* monoclinic hafnium oxide (space group P2_1/c), defect pair of a lanthanum-on-hafnium substitution and an indium-on-hafnium substitution: HSE06 (remark: the host may rearrange around In_Hf–La_Hf(0)) pairing energy (positive = bound) for In_Hf^0 + La_Hf^0 -> (In_Hf–La_Hf)^0 1.23 eV